Computed values

1. SnSSe (C2/m), nanosheet, layer count 2: LDA+SOC theoretical minimum direct band gap 0.686 eV
2. HfO2 (Pca21), (100) surface, 10.4 Å film: HSE06@PBE E_vac − E_CBM 2.42 eV [experimental value: HfO2 (phase not stated): electron affinity = 2.7 eV]
3. YC2 (yttrium dicarbide) (Immm), hafnium incorporated on the yttrium sublattice (HfY), +1% biaxial strain in the (100) plane, 1/8 doping: DFT (PBE) substitution energy 1.13 eV
4. Sn7Si (P-43m), antimony incorporated on the silicon sublattice (SbSi), 1 out of 4: PET-OMat-S (machine-learned potential) substitution energy -0.30 eV
5. Hf3Se5S (P31m): PBE+D3(BJ) (remark: doubtful) low-frequency dielectric constant 39.9
6. Na8Ti3SnO12 (C2): MACE-MPA-0 (machine-learned potential) (remark: doubtful: the cell and its end members may not have kept one structure) enthalpy of mixing ΔH_mix from the C2/c end members Na2TiO3 and Na2SnO3 11.19 meV atom⁻¹
7. MgAl7P8 (P-4m2), far pair: DFT (PBEsol) (remark: doubtful) pair association energy (negative favors association) 0.113 eV
8. wurtzite BP (P63mc), Ga substituting for B, 1 in 18: DFT (PBE) substitution energy 1.87 eV
9. MoRu (11-20) (P-6m2), 9.6 Å thick film: DFT (PBE) electronic DOS in a window of about ±0.2 eV centered on the Fermi energy 0.995 states/eV per atom
10. As4Se3S3, nanosheet: HSE06 hybrid DFT (remark: doubtful: it includes the strain energy of another functional's geometry) alloy formation energy referenced to the corresponding As2S3 and As2Se3 sheets 2.367 meV atom⁻¹
11. rock-salt TiN (Fm-3m), (110) surface, 9.0 Å film: MACE-MPA-0 (machine-learned potential) surface formation energy 2.57 J/m2
12. GaY3N4 (P3m1), neutral vacant nitrogen site (VN) (site 2 of 4), 32-site supercell: DFT (PBE) (remark: doubtful: the moment doesn't fit the electron count, so bands are partly filled on this k-mesh) theoretical largest Eg near the Fermi energy 0.800 eV, theoretical energy separation between the highest filled and lowest empty states 0.000 eV
13. CoNiSi4 (R-3m), neutral antisite nickel on the cobalt sublattice (NiCo), pure-element reservoirs, 24-atom supercell: PET-OMat-S (machine-learned potential) energy of formation 0.30 eV
14. ZrTiGe2 (Amm2): DFT-LDA atomic volume 16.7 A^3/atom
15. MoSe2 (molybdenum diselenide), nanosheet: PBEsol+U E_vac − E_CBM 3.76 eV
16. Ta2VC3 (010) (C2/c), 9.3 Å thick film: DFT (PBE) electronic DOS in a window of about ±0.2 eV centered on the Fermi energy 0.415 states/eV per atom